Simulation summary

When an isolated Rh atom on 2×1-reconstructed Ge(100) with each dimer atom capped by one H (reactive adsorption included) is calculated with PBEsol (remark: the same calculation in r2SCAN+rVV10 missed its lab check; it reacts with the surface, and a lower structure may well be missing), the binding energy against the free atom (positive if bound) is 5.10 eV.
We ran r2SCAN+rVV10 on an isolated Cu atom on 2×1-reconstructed Si(100) with each dimer atom capped by one F (reactive adsorption included) (remark: this method missed its lab check; an atom lies within the surface; it reacts with the surface, and a lower structure may well be missing) and found that its binding energy against the free atom (positive if bound) is 2.39 eV.
We ran r2SCAN+rVV10 on one copper atom adsorbed on the bare (0001) face of β-phase Si3N4 (adsorbed without reacting with the surface) (remark: this method missed its lab check; the surface is metastable, as it has a lower form) and found that its binding energy against the free atom (positive if bound) is 3.68 eV.
When an isolated bismuth atom adsorbed on pristine monoclinic HfO2(-111) (adsorbed without reacting with the surface) is calculated with HSE06+D3(BJ)//r2SCAN+rVV10 (remark: the same calculation in r2SCAN+rVV10 missed its lab check), the binding energy against the free atom (positive if bound) is 1.17 eV.
We ran r2SCAN+rVV10 on an isolated Mn adatom on the bare TiN(100) surface (adsorbed without reacting with the surface) (remark: this method missed its lab check) and found that its binding energy against the free atom (positive if bound) is 1.61 eV.
When a single Ru adatom on monolayer WS2 (adsorbed without reacting with the surface) is calculated with rev-vdW-DF2 (remark: the same calculation in r2SCAN+rVV10 missed its lab check), the binding energy against the free atom (positive if bound) is 2.87 eV.
We ran RPBE on a lone Ru ad-atom on W(110) (adsorbed without reacting with the surface) (remark: the same calculation in r2SCAN+rVV10 missed its lab check) and found that its binding energy against the free atom (positive if bound) is 6.13 eV.
When a single Cu adatom on bare θ-TaN(0001), ending in Ta (unreacted with the surface) is calculated with PBEsol (remark: the same calculation in r2SCAN+rVV10 missed its lab check), the binding energy against the free atom (positive if bound) is 4.09 eV.
We ran rev-vdW-DF2 on a single Al adatom on clean α-Al2O3(0001) (adsorbed without reacting with the surface) (remark: the same calculation in r2SCAN+rVV10 missed its lab check) and found that its binding energy against the free atom (positive if bound) is 2.62 eV.
We ran r2SCAN+rVV10 on a single Ti adatom on Ru(0001) (unreacted with the surface) (remark: this method missed its lab check) and found that its binding energy against the free atom (positive if bound) is 5.88 eV.
When a single Ti adatom on α-cristobalite SiO2(101) with 4.9 single silanols per nm² (adsorbed without reacting with the surface) is calculated with PBEsol (remark: the same calculation in r2SCAN+rVV10 missed its lab check), the binding energy against the free atom (positive if bound) is 1.34 eV.
When a lone Ni ad-atom on Rh(111) (adsorbed without reacting with the surface) is calculated with PBEsol (remark: the same calculation in r2SCAN+rVV10 missed its lab check), the binding energy against the free atom (positive if bound) is 4.30 eV.
We ran HSE06+D3(BJ)//r2SCAN+rVV10 on a single Ru adatom on bare AlN(10-10) (unreacted with the surface) (remark: the same calculation in r2SCAN+rVV10 missed its lab check) and found that its binding energy against the free atom (positive if bound) is 2.96 eV.
We ran PBEsol on a single Sn adatom on monolayer MoS2 (adsorbed without reacting with the surface) (remark: the same calculation in r2SCAN+rVV10 missed its lab check; the program warned about an electronic state) and found that its binding energy against the free atom (positive if bound) is 1.20 eV.